| Formula | Symmetry | Case | Functional | Result |
|---|---|---|---|---|
| Ba2O6TaZr | P4/mmm | uniaxially strained by +2% along [100] | MACE-MPA-0 (machine-learned potential) | strain energy 4.142 meV/atom; uniaxial stress σ (positive in tension) 4.379 GPa |
| Sn3Ge3N8 | P-6 | +2% uniaxial strain along [1-100] | PET-OMAD-S+D3(BJ) (machine-learned potential) | strain energy 1.772 meV/atom; uniaxial stress σ (positive in tension) 2.142 GPa |
| silicon(IV) oxide | P6422 | under uniaxial strain of +2.4% in the [1-100] direction, other dimensions fixed | non-SCC DFTB (tight binding) | strain energy 4.853 meV/atom; uniaxial stress σ (positive in tension) 4.984 GPa |
| Sc2InN3 | I4/mmm | -1.5% biaxial strain in the (001) plane, other dimensions held | GGA-PBE | strain energy 8.294 meV/atom; average in-plane stress (σxx + σyy)/2 (tensile > 0) -7.351 GPa |
| 15R-carborundum | R3m | (0001)-plane biaxial strain: +1.5% | Tersoff (force field) | strain energy 8.329 meV/atom; average in-plane stress (σxx + σyy)/2 (tensile > 0) 8.372 GPa |
| Al6Ni3PtRh2 | Pmm2 | (100)-plane biaxial strain: +4.5%, cell clamped out of plane | PET-MAD-S 1.6 (machine-learned potential) | strain energy 50.79 meV/atom; average in-plane stress (σxx + σyy)/2 (tensile > 0) 13.03 GPa |
| niobium monophosphide | I41md | under uniaxial strain of +2% in the [001] direction, other dimensions fixed | DFT-LDA | strain energy 5.252 meV/atom; uniaxial stress σ (positive in tension) 5.428 GPa |
| MgO3Zn2 | P3m1 | (0001)-plane biaxial strain: +1.2% | PET-MAD-S 1.6 (machine-learned potential) | strain energy 2.216 meV/atom; average in-plane stress (σxx + σyy)/2 (tensile > 0) 2.469 GPa |
| SnSi6C7 | R3m | +6.75% shear strain between [0001] and [1-100] | CHGNet 0.3.0 (machine-learned potential) | strain energy 9.322 meV/atom; stress in shear 3.865 GPa |
| S3SeSn2 | P3m1 | (0001)-plane biaxial strain: -3.6% | PET-MAD-S 1.6+D3(BJ) (machine-learned potential) | strain energy 32.21 meV/atom; average in-plane stress (σxx + σyy)/2 (tensile > 0) -6.332 GPa |
| ZnS | P63mc | +1.6% biaxial strain in the (11-20) plane, other dimensions held | GGA-PBEsol | strain energy 4.783 meV/atom; average in-plane stress (σxx + σyy)/2 (tensile > 0) 2.741 GPa |
| B4C4CuLi3 | P2/m | under uniaxial strain of +3% in the [001] direction, other dimensions fixed | GGA-PBEsol | strain energy 3.161 meV/atom; uniaxial stress σ (positive in tension) 4.789 GPa |
| InSScTe2 | - | isolated sheet, in-plane εxx = εyy = -1% | PET-OMat-S (machine-learned potential) | strain energy 1.468 meV/atom; average in-plane stress (tensile positive) -0.824 N/m |
| Ru5Pt3 | P-6m2 | +2% biaxial strain in the (0001) plane | MACE-MPA-0 (machine-learned potential) | strain energy 20.75 meV/atom; average in-plane stress (σxx + σyy)/2 (tensile > 0) 10.79 GPa |
| CsAg3O2 | P-3m1 | -1.6% biaxial strain in the (0001) plane | GGA-PBE | strain energy 1.872 meV/atom; average in-plane stress (σxx + σyy)/2 (tensile > 0) -0.655 GPa |
| tungsten(IV) sulfide | - | isolated sheet, in-plane εxx = εyy = -0.75% | GFN1-xTB (tight binding) | strain energy 1.487 meV/atom; average in-plane stress (tensile positive) -1.082 N/m |